At the DD-r2SCAN level, Zn on Hf's site in HfZrO4 in Pc (net spin 0 μB at charge 0 and 1 μB at charge -1) (remark: one charge is never the lowest (negative U)) shows a configuration coordinate displacement ΔQ for the 0/-1 transition of 6.19 amu^½ Å and a max. atomic displacement, 0/-1 of 1.04 Å.
According to LDA on r2SCAN+rVV10 geometries, a free-standing (111) film of 6 cation layers cut from polar orthorhombic (Pca21) ZrO2 (polar axis c, with 1 × (OH⁻ added on the positive face and H⁺ added on the negative face), doped with 1 Si for Zr per 46 Å² cell, dopants in the outermost cation layer at the polarization's positive face) (remark: not checked against measurements) has an energy of solution of silicon from α-cristobalite, releasing monoclinic ZrO<sub>2</sub> of 0.374 eV per Si.
At the HSE06 hybrid DFT level, a Se–H defect pair (Se<sub>P</sub>–H<sub>i</sub>) in zinc-blende InP in F-43m, no. 216 (most stable configuration of each charge state) (remark: the pair may not be bound) shows a relaxation volume in charge state +2 with the Fermi level at the valence band maximum of 24.1 Å3, a ΔV<sub>rel</sub> (q = +2, E<sub>F</sub> = E<sub>C</sub>) of 52.5 Å3, a minimum dE_f/dε over defect orientations for biaxial tensile strain in the (001) plane, q = +2, E<sub>F</sub> at the VBM of -101 meV/%, an upper bound over defect orientations of the formation energy change per unit tensile biaxial strain in the (001) plane, charge +2, Fermi level at VBM of -89 meV/%, a strain derivative of the defect formation energy for uniaxial stress along [110] (tensile strain positive), charge state +2, E<sub>F</sub> at the VBM, minimum over defect orientations of -62 meV/% and a maximum strain derivative of the defect formation energy over orientations, uniaxial tension along [110], charge state +2, Fermi level at the VBM of -38 meV/%.
At the ωB97X-D3(BJ) level, the product complex of the gas-phase protolysis MoHCp(CO)3 + N2H4 → MoH(NH2NH)(CO)3 + CpH (calculated as a singlet) shows a Mo-C internuclear distance for the bond broken in going from reactants to products of 2.67 Å, a Mo-C Mayer bond order (bond broken by the reaction) of 0.55, a H-N internuclear distance for the bond broken in going from reactants to products of 2.50 Å, a H-N Mayer bond order (bond broken by the reaction) of 0.00, a Mo-N bond distance (bond that forms during the reaction) of 2.12 Å and a Mayer bond index of the Mo-N bond that the reaction creates of 1.19.
According to HSE06 hybrid DFT, an Au dopant on a Mg site (Au<sub>Mg</sub>) in ZnMgSe<sub>2</sub> in P-4m2, no. 115 (alloy with an ordered atomic arrangement) (remark: spin-orbit coupling matters here, and is left out; less sure for a partly filled d or f shell; a lower state may be missing; the host's gap may be too narrow) has a (0/1+) defect level above the top of the valence band of 0.39 eV, a (0/1+) defect level below the bottom of the conduction band of 2.55 eV, a (1-/0) defect level above the top of the valence band of 1.10 eV and a (1-/0) defect level below the bottom of the conduction band of 1.84 eV.
At the HSE06 on r2SCAN geometries level, an O atom (bonded to 4 Zn; 3.28 Å from the defect) at an O vacancy holding one H (charge +1; as H on metal; the missing O was bonded to 1 In and 3 Zn; nearest metals Zn at 2.0 Å, Zn at 2.2 Å, In at 2.6 Å, Zn at 2.7 Å and Zn at 3.2 Å) in amorphous In-Zn-O with In:Zn = 1:5 (remark: such values missed their lab check; a learned potential made the glass) shows a ¹⁷O quadrupole coupling C_Q (eQV_zz/h) of 3.75 MHz.
At the rev-vdW-DF2 level, a single H adatom on bare CoSi2(111), ending in a Si-Co-Si trilayer (remark: not checked against measurements) shows a ΔE<sub>ads</sub> from the free atom (negative = exothermic) of -2.891 eV.
According to HSE06 on r2SCAN geometries, an O atom (bonded to 2 Ga and 2 Zn; 3.00 Å from the defect) at interstitial H (charge -1; as H on metal; nearest metals Zn at 1.6 Å, Zn at 1.8 Å, Zn at 2.9 Å, In at 3.3 Å and Ga at 3.5 Å) in amorphous 1:2:1 indium-gallium-zinc oxide (remark: such values missed their lab check; a learned potential made the glass; usually not the lowest form at this charge; includes a lasting rearrangement of the glass) has a ¹⁷O quadrupole coupling C_Q (eQV_zz/h) of 2.85 MHz.
According to RPBE, NiSi<sub>2</sub> in Fm-3m, no. 225 (C1 fluorite lattice, fully relaxed shear along [11-2] on the (111) plane) (remark: not checked against measurements) has a critical engineering shear strain at the stress peak of 24.5 %.
At the rev-vdW-DF2 on r2SCAN+rVV10 geometries level, the reaction Al-O + HF → Al-F + H-O of one molecule with one Al-O bond in MgAl<sub>2</sub>O<sub>4</sub> in non-crystalline form (one typical site, d(Al–O) = 1.77 Å, ∠Al–O–X = 104°, 115° and 128° to this bond, attacked Al coordination 4 O, leaving O coordination 1 Al + 3 Mg) (remark: the same calculation in r2SCAN+rVV10 missed its lab check on reaction energies; a learned potential made the glass; other bonds change too; the search is unsure in glasses with a metal; the molecule falls apart with no barrier; the attacked bond doesn't fully break) shows a Δ<sub>r</sub>E relative to the infinitely separated molecule and glass, negative if exoergic of -0.31 eV.
According to optB88-vdW//rev-vdW-DF2, the reaction Hf(NH2)Cp2* → Hf(NH2)(Cp)* + (Cp)* on Hf/N-terminated HfN(100) (remark: the same calculation in rev-vdW-DF2 missed its lab check) has an activation energy (E<sub>a</sub>) relative to the adsorbed reactant state of 0.03 eV.
At the DD-RSH-CAM level, a Rh dopant on a Be site (Rh<sub>Be</sub>) in wurtzite BeO in P6<sub>3</sub>mc, no. 186 shows a zero-phonon line for hole capture in charge state -1 of 6.80 eV, a Franck–Condon shift for hole capture at charge -1 of 1.09 eV, an avg. phonon energy (h⁺ capture at q = -1) of 109 meV, a lower bound on the electron–phonon coupling strength (Huang–Rhys S) for hole capture at defect charge -1 of 9.9, a classical activation barrier to radiationless hole capture at a centre of charge -1 of 7.53 eV and a PL peak position for radiative hole capture by the -1 charge state of 5.72 eV.
At the HSE06 hybrid DFT level, interstitial O near the interface of amorphous La2O3 on amorphous SiO2 (4.8 Å into the amorphous SiO2 from interface 2, bonded to 1 O + 1 Si at charge 0, bonded to 2 Si at charge -2) (remark: one site in one model; includes a wider rearrangement of the stack; the defect moves or rebonds away from this site; not converged with the cell's size; its depth differs with its charge; this method missed its lab check; includes rebonding) shows a configuration coordinate displacement ΔQ for the 0/-2 transition of 26.5 amu^½ Å.
At the HSE06 on r2SCAN geometries level, a Zn atom (bonded to 4 O; 3.38 Å from the defect) at an O vacancy (charge 0; the missing O was bonded to 1 In and 2 Ga; nearest metals In at 1.6 Å, Ga at 1.7 Å, Ga at 2.2 Å, Zn at 3.4 Å and Zn at 3.5 Å) in amorphous 2:1:1 indium-gallium-zinc oxide (remark: such values missed their lab check; a learned potential made the glass) shows a ⁶⁷Zn quadrupole coupling C_Q (eQV_zz/h) of 24.8 MHz.
According to ωB97M-V/SMD//B3LYP-D4, the third intermediate in the aqueous cleavage of the Al-P bond of AlCl2(H2O)-PH2 (a cluster model of AlP) by H3PO4 (3 further explicit waters, etchant at 1 mol/L, a path on which the metal first binds the new group; at this point: with the bond whole and a new group other than water on the metal) has a Wiberg bond order (WBO) of the aluminum–phosphorus bond to the leaving group of 0.48, an IAO charge on the central Al atom of 1.09 e and a partial charge on the leaving phosphorus from intrinsic atomic orbital analysis of 0.23 e.
At the r2SCAN-D4//ωB97X-D3(BJ) level, the gas-phase dissociative electron attachment e⁻ + RhCp(vtms)(CO) → RhCp(CO)⁻ + SiMe3(vinyl) (vtms: vinyltrimethylsilane) (remark: not checked against measurements) shows a thermodynamic threshold (T = 0 K) of 0.58 eV.